Simulation summary

willemite-II Si3N4 (space group I-43d), neutral silicon vacancy, Si-rich limit, 28-atom supercell by r2SCAN+D3(BJ) (remark: doubtful: it includes the strain energy of another functional's geometry) -> formation energy 10.73 eV
SnGe2SiO8 (space group P2), neutral germanium vacancy (site 2 of 2), 24 atoms per supercell, pure elements as reference by MACE-MPA-0 (machine-learned potential) -> formation energy 10.27 eV
Al2BAs3 (space group P3m1), neutral arsenic antisite on the aluminum site (site 1 of 2), 24 atoms per supercell, pure elements as reference by r²SCAN (remark: doubtful: it includes the strain energy of another functional's geometry) -> formation energy 2.57 eV
InGaAl2O6 (space group Cm), neutral aluminum vacancy (6-fold site), 30 atoms per supercell, pure elements as reference by GGA-PBEsol -> formation energy 12.35 eV
orthorhombic BaTiO3, neutral titanium vacancy, 30 atoms per supercell, pure elements as reference by RPBE (remark: doubtful: it includes the strain energy of another functional's geometry) -> formation energy 13.80 eV
Zn2GaAl3O8 (space group R-3m), neutral O vacancy (next to 3 Al and 1 Zn), 28-atom cell, from the pure elements by BLYP -> formation energy 6.08 eV
InGaN2 (space group R3m), neutral indium vacancy, 28 atoms per supercell, pure elements as reference by PBEsol+D3(BJ) (remark: doubtful: it includes the strain energy of another functional's geometry) -> formation energy 6.60 eV
KFeSe2 (space group C2/c), neutral selenium vacancy, 32 atoms per supercell, pure elements as reference by GGA-PBE (remark: doubtful: it includes the strain energy of another functional's geometry) -> formation energy 1.95 eV
Ge2As2Te5 (space group P-3m1), neutral tellurium vacancy (next to 3 As), 36 atoms per supercell, pure elements as reference by rVV10 -> formation energy 1.62 eV
PbCdSeTe (space group R3m), neutral lead antisite on the tellurium site, 28 atoms per supercell, pure elements as reference by r²SCAN -> formation energy 2.21 eV
GaAlPSb (space group R3m), neutral aluminum vacancy, biaxially strained by -2.25% in the (0001) plane (ordered-cell indices), supercell of 28 atoms, chemical potentials of the pure elements by AM05 (remark: doubtful: it includes the strain energy of another functional's geometry) -> formation energy 0.73 eV
CsMn2P2 (space group I4/mmm), neutral manganese vacancy, 25 atoms per supercell, pure elements as reference by GGA-PBEsol (remark: doubtful: the run may have ended in a false, metastable or unconverged electronic or spin state) -> formation energy 1.71 eV
HfTi2C3 (space group P-3m1), neutral oxygen interstitial, 24 atoms per supercell, pure elements as reference by SCAN (remark: doubtful: it includes the strain energy of another functional's geometry) -> formation energy 1.14 eV
Cd4S3Se (space group P3m1), neutral selenium vacancy, 32 atoms per supercell, pure elements as reference by GGA-PBEsol -> formation energy 2.60 eV
Ti2NbN3 (space group I4/mmm), neutral niobium vacancy, 30 atoms per supercell, pure elements as reference by DFT-LDA (remark: doubtful: it includes the strain energy of another functional's geometry) -> formation energy 2.16 eV
Li15Si4 (space group I-43d), neutral Li vacancy (13-fold site), 38-atom cell, Li-rich by GGA-PBE -> formation energy 1.32 eV
GeSiO4 (space group Cmmm), neutral germanium vacancy, in-plane biaxial strain of +2%, (001)-oriented ({001} in the tetragonal setting), supercell size 24 atoms, elemental reference states by rSCAN (remark: doubtful: it includes the strain energy of another functional's geometry) -> formation energy 11.49 eV
kotoite-type Mg3B2O6, neutral hydrogen interstitial, 44 atoms per supercell, pure elements as reference by GGA-PBEsol -> formation energy 3.07 eV
BiSbSeTe2 (space group Cm), neutral H interstitial, 30-atom cell, from the pure elements by MACE-MPA-0+D3(BJ) (machine-learned potential) -> formation energy 0.76 eV
SrCa2F6 (space group I4/mmm), neutral fluorine vacancy (10-fold site), 36 atoms per supercell, pure elements as reference by GGA-PBE -> formation energy 6.50 eV
Ga4AlPSb4 (space group Cm), neutral antimony vacancy (site 3 of 4), 30 atoms per supercell, pure elements as reference by GGA-PBE (remark: doubtful) -> formation energy 2.46 eV
tetragonal KNbO3, neutral potassium vacancy, 30 atoms per supercell, pure elements as reference by GGA-PBEsol -> formation energy 4.55 eV
InAlAsSb (space group R3m), neutral Al-on-Sb antisite, 28-atom cell, from the pure elements by r²SCAN (remark: doubtful: it includes the strain energy of another functional's geometry) -> formation energy 2.77 eV
A15 Nb3Sn (space group Pm-3n), neutral niobium antisite on the tin site, Sn-rich limit, 32-atom supercell by GGA-PBEsol -> formation energy 0.67 eV